Simulation summary

* Br1 N1 Pu1 (No. 129): r2SCAN+rVV10 EFG Vzz (N) -0.90 ×10²¹ V/m², electric field gradient asymmetry η at the nitrogen nucleus 0.98, modulus of the nitrogen nuclear quadrupole coupling e²Qq/h 0.445 MHz, position of the highest-frequency peak in the nitrogen NQR spectrum 0.443 MHz, EFG Vzz (Br) -4.32 ×10²¹ V/m², electric field gradient asymmetry η at the bromine nucleus 0.01
* C10H12BrNO4 (No. 2): r2SCAN+rVV10 modulus of the bromine nuclear quadrupole coupling e²Qq/h 549 MHz, position of the highest-frequency peak in the bromine NQR spectrum 275 MHz